crystal & space group & case & theory & remark & surface energy γ [J/m2] \\
\hline
Ga2PSb & P3m1 & (11-20) surface, 4.1 Å film & r2SCAN & - & 0.42 \\
MoRu$_2$Al & P4/mmm & (110) surface, film 6.3 angstroms in thickness & PET-OMat-S (machine-learned potential) & - & 2.45 \\
Au$_2$AgCuIn & R3m & (11-20) surface, film 8.9 angstroms in thickness & optPBE-vdW & doubtful: it includes the strain energy of another functional's geometry & 0.63 \\
Li2 O6 Ru1 Sn1(100) slab & Pnn2 & 7.4 Å thick film & vdW-DF & doubtful: it includes the strain energy of another functional's geometry & 0.79 \\
Ti$_2$Au$_3$ & P4/nmm & (100) surface, film 10.1 angstroms in thickness & PBEsol & - & 2.06 \\
PbTiO$_3$ & C2/m & (010) surface, film 3.8 angstroms in thickness & LDA & doubtful: it includes the strain energy of another functional's geometry & 0.55 \\
ScCr$_2$Ga$_4$ & I4/mmm & (101) surface, film 7.8 angstroms in thickness & MACE-MPA-0 (machine-learned potential) & - & 1.15 \\
BeGeN2 & Pna21 & (010) surface, 11.8 Å film & HSE06 & - & 2.10 \\
K2CdGeSe4 & I-42m & (001) surface, 10.2 Å film & r2SCAN & - & 0.76 \\
Ti2Pt2In & P4/mbm & (100) surface, 11.0 Å film & PBEsol & - & 2.13 \\
SrPd$_4$In$_6$ & I-42m & (100) surface, film 10.5 angstroms in thickness & HSE06 & doubtful: it includes the strain energy of another functional's geometry & 1.12 \\
PtAuAgZn & P4mm & (110) surface, film 8.1 angstroms in thickness & r2SCAN & - & 1.32 \\
HgSnS & P2$_1$/m & (010) surface, film 9.9 angstroms in thickness & PBEsol & - & 0.32 \\
α-Sr$_2$CrO$_4$ & - & (001) surface, film 6.3 angstroms in thickness & PBEsol & - & 0.66 \\
LiGaSi$_2$O$_6$ clinopyroxene & C2/c & (001) surface, film 9.9 angstroms in thickness & HSE06 & - & 1.38 \\
Cu$_6$Zn & R-3 & (10-11) surface, film 12.7 angstroms in thickness & SevenNet-0 (machine-learned potential) & - & 1.56 \\